Compound  System  Functional  Remark  (+1/0) charge transition level above the a-InGaZnO4 VBM [eV]
Al_Ga+F near the a-SiO2/a-InGaZnO4 interface (model 2)  4.1 Å deep in a-InGaZnO4, measured from interface 1  r²SCAN  one site in one model; a metastable level in HSE06; the glass itself may hold the carrier; includes a wider rearrangement of the stack; involves a charge at which the stack's own anions bond to each other; the same calculation in HSE06 missed its lab check  0.29